First-principles data

formula & symmetry & method & result \\
\hline
Cd2NiLa & Cmcm, #63 & r2SCAN meta-GGA & magnetization M 0.00 μ_B/atom \\
SrP & P-62m, #189 & HSE06 hybrid DFT & computed Eg^dir 1.84 eV \\
In3Pt2 & P-3m1, #164 & r2SCAN meta-GGA & hyperbolic window width ΔE 0.00 eV; C*ab 2; L* 80; CIELAB a* 1; yellowness (b*) 2; plasma energy (minimum over polarisation directions) 4.24 eV \\
PaSiTe & I4/mmm, #139 & r2SCAN+rVV10 & volume 24.1 Å3/atom \\